First-principles data

When an O atom (bonded to 3 In and 1 Zn at 1.99 to 2.18 Å) in amorphous oxide with a metal composition of In:Ga:Zn = 10:1:1 (sample 7, generated by quenching, no defect introduced) is calculated with r2SCAN with semicore states (remark: such values missed their lab check; a learned potential made the glass), the ¹⁷O C_Q is 1.51 MHz.

We ran ωB97X-D3(BJ) on gaseous RhHCl3F (remark: a species has a lower, rearranged form) and found that its dipole moment is 2.08 D.

When an H atom (neighbours In at 1.84 Å (which has 4 O), Ga at 1.89 Å (5 O); nearest O at 2.50 and 2.64 Å) at interstitial H (charge -1; as H on metal; nearest metals In at 1.8 Å, Ga at 1.9 Å, Zn at 2.5 Å, Zn at 3.2 Å and In at 3.3 Å) in amorphous oxide with a metal composition of In:Ga:Zn = 2:1:3 is calculated with LAK on r2SCAN geometries (remark: such values missed their lab check, which had only other elements; a learned potential made the glass; usually not the lowest form at this charge; includes a lasting rearrangement of the glass), the ²H quadrupolar coupling constant (C_Q) is 0.057 MHz and the quadrupolar asymmetry parameter η_Q is 0.22.

When Ar migration by the interstitial mechanism in cubic Sc2O3 (Ia-3) (path: the lowest for long-range travel, charge 0) is calculated with PBEsol (remark: not checked against measurements), the migration barrier is 2.55 eV, the volume of migration, defined as +∂E_m/∂p is 1.5 Å^3, the biaxial strain sensitivity of the activation energy for migration, (001) plane, tension positive, signed minimum over orientations is -93 meV/%, the highest slope of migration energy vs. tensile biaxial strain in the (001) plane among hop orientations is 81 meV/%, the smallest signed change in migration barrier per unit tensile strain over all orientations, uniaxial stress along [110] is -81 meV/% and the highest change in migration barrier per unit tensile strain over all orientations, uniaxial stress along [110] is 93 meV/%.